β-Ga₂O₃ (C2/m, #12), Co substituting for Ga, Ga site type: 6 × O at mean 2.00 Å, spin polarization 1 μB at q = +1 and 0 μB at q = 0 by r²SCAN (remark: the spin is unsure; a lower electronic state was found; the host also self-traps holes; from an extrapolated curve; such barriers missed their lab check, and real ones can be far lower) -> classical activation energy for hole capture at charge 0, from the CC diagram 0.00 eV
wurtzite ZnO, vacancy–S defect pair (Va_O–S_O), spin state with total moment 0 μB for defect charge +2 and 1 μB for defect charge +1, metastable form of the defect at charge +1 by DD-r2SCAN (remark: one charge is never the lowest (negative U); such barriers missed their lab check, and real ones can be far lower) -> classical activation energy for hole capture at charge +1, from the CC diagram 0.31 eV
alpha-quartz SiO₂ (P3₂21, #154), P–Mg defect pair (P_Si–Mg_Si), net magnetization 1 μB (q = -2), 0 μB (q = -3) by DD-r2SCAN (remark: one charge is never the lowest (negative U); the pair isn't bound at some charges; an unsure charge correction; one vibration describes it poorly; such barriers missed their lab check, and real ones can be far lower) -> classical barrier to electron trapping by the defect in charge state -2, from configuration-coordinate curves 0.29 eV, activation barrier for capture of an electron at charge -2, Marcus model 0.10 eV, Marcus activation energy for hole capture by the defect in charge state -3 2.49 eV
4H-SiC (P63mc), As on Si's site next to P on C's site, on the hexagonal site of C and the quasi-cubic site of Si, net spin 1 μB at charge +1 and 0 μB at charge 0 by HSE (remark: one charge is never the lowest (negative U); the same atoms are lower as another defect; from an extrapolated curve; such barriers missed their lab check, and real ones can be far lower) -> classical barrier to electron trapping by the defect in charge state +1, from configuration-coordinate curves 0.01 eV
diamond-cubic Ge (Fd-3m, #227), Li–vacancy defect pair (Liᵢ–Va_Ge), net magnetization 2 μB (q = -1), 1 μB (q = -2) by HSE (remark: the spin is unsure; less sure for a partly filled level; depends on the cell's size; from an extrapolated curve; such barriers missed their lab check, and real ones can be far lower) -> classical barrier to electron trapping by the defect in charge state -1, from configuration-coordinate curves 0.73 eV, classical activation energy for hole capture at charge -2, from the CC diagram 0.49 eV
bixbyite In₂O₃ (Ia-3, #206), N substituting for O, net magnetization 1 μB (q = +2), 0 μB (q = +1) by HSE (remark: one charge is never the lowest (negative U); the host also self-traps holes; such barriers missed their lab check, and real ones can be far lower) -> classical activation energy for hole capture at charge +1, from the CC diagram 0.03 eV, Marcus activation energy for hole capture by the defect in charge state +1 0.01 eV
diamond cubic Si (Fd-3m), C on Si's site next to interstitial Cl, net spin 0 μB at charge +1 and 1 μB at charge 0 by HISS (remark: from an extrapolated curve; such barriers missed their lab check, and real ones can be far lower) -> classical barrier to electron trapping by the defect in charge state +1, from configuration-coordinate curves 0.01 eV, activation barrier for capture of an electron at charge +1, Marcus model 0.00 eV, Marcus activation energy for hole capture by the defect in charge state 0 1.12 eV
2H-MoS2 (P63/mmc), Ti on Mo's site, net spin 0 μB at charge 0 and 1 μB at charge -1 by HISS (remark: from an extrapolated curve; such barriers missed their lab check, and real ones can be far lower) -> classical activation energy for hole capture at charge -1, from the CC diagram 0.04 eV
h-BN, H interstitial, net magnetization 0 μB (q = +1), 1 μB (q = 0) by r²SCAN (remark: one charge is never the lowest (negative U); the carrier changes its orbital on the way; from an extrapolated curve; such barriers missed their lab check, and real ones can be far lower) -> classical barrier to electron trapping by the defect in charge state +1, from configuration-coordinate curves 0.02 eV
alpha-Al₂O₃, vacancy–Y defect pair (Va_O–Y_Al), spin state with total moment 0 μB for defect charge +2 and 1 μB for defect charge +1, metastable form of the defect at charge +2 by HSE (remark: such barriers missed their lab check, and real ones can be far lower) -> classical barrier to electron trapping by the defect in charge state +2, from configuration-coordinate curves 2.47 eV, activation barrier for capture of an electron at charge +2, Marcus model 2.14 eV, classical activation energy for hole capture at charge +1, from the CC diagram 0.72 eV, Marcus activation energy for hole capture by the defect in charge state +1 0.66 eV
monoclinic HfO₂ (P2₁/c, #14), oxygen–hafnium divacancy (Va_O–Va_Hf), O site type: 3 × Hf at mean 2.08 Å, spin polarization 1 μB at q = -1 and 0 μB at q = -2 by DD-r2SCAN (remark: one charge is never the lowest (negative U); the carrier changes its orbital on the way; the host also self-traps holes; from an extrapolated curve; such barriers missed their lab check, and real ones can be far lower) -> classical activation energy for hole capture at charge -2, from the CC diagram 0.04 eV
zinc-blende GaAs, Ag substituting for Ga, net magnetization 1 μB (q = -1), 0 μB (q = -2) by r²SCAN (remark: such barriers missed their lab check, and real ones can be far lower) -> classical barrier to electron trapping by the defect in charge state -1, from configuration-coordinate curves 0.38 eV, activation barrier for capture of an electron at charge -1, Marcus model 0.49 eV, Marcus activation energy for hole capture by the defect in charge state -2 0.49 eV